Calculated properties

r2SCAN on HSE06 geometries run on alpha-Al2O3 (R-3c, rhombohedral), C–La complex (C_O–La_Al), charge -1, spin 1/2, about C1 symmetry, nucleus: O with 4 Al at 1.84 to 2.04 Å, 2.68 Å from the atom with the most spin finished: ¹⁷O C_Q = 2.67 MHz, net unpaired spin inside the atomic Voronoi polyhedron = 0.040 electrons